Computed values

compound  space group  case  theory  strain component in the direction normal to (11-20) [%]
MoVC  P3m1, #156  +0.5% biaxial strain in the (11-20) plane  DFT (PBE)  -0.253
ZnCdSSe  P3m1, #156  +3% biaxial strain in the (11-20) plane  DFT (r2SCAN)  -2.663
ordered Al0.5Ga0.5N  P3m1, #156  -1% biaxial strain in the (11-20) plane  DFT (r2SCAN)  0.645
NbSiC2  P3m1, #156  -1.2% biaxial strain in the (11-20) plane  DFT (PBE)  0.877
wurtzite InN  P63mc, #186  +1% biaxial strain in the (11-20) plane  DFT (PBEsol)  -0.879
CuAg  P3m1, #156  -1.5% biaxial strain in the (11-20) plane  DFT (r2SCAN)  1.717
hcp Au  P63/mmc  +1% biaxial strain in the (11-20) plane  DFT (PBE)  -2.043
ordered Ga0.5Al0.5P  P3m1, #156  +1.2% biaxial strain in the (11-20) plane  DFT (PBE)  -0.648
Sn2ZnNi  P-3m1, #164  -1% biaxial strain in the (11-20) plane  DFT (PBEsol)  0.945
TaGeSi  P3212  -1% biaxial strain in the (11-20) plane  DFT (PBEsol)  0.497
TaSi2C3  P3m1, #156  +0.5% biaxial strain in the (11-20) plane  DFT (PBE)  -0.233
AlGaO3  R3m, #160  -1.6% biaxial strain in the (11-20) plane  DFT (PBEsol)  1.499
NiCoFe2  P-6m2, #187  -1% biaxial strain in the (11-20) plane  DFT (PBEsol)  0.836
alpha-quartz GeO2  P3221  -0.75% biaxial strain in the (11-20) plane  DFT (PBE)  0.560
ordered W0.5Mo0.5Ru3  P-6m2, #187  -1.5% biaxial strain in the (11-20) plane  DFT (PBE)  1.173
NbSi2C3  P3m1, #156  -3.6% biaxial strain in the (11-20) plane  DFT (r2SCAN)  2.294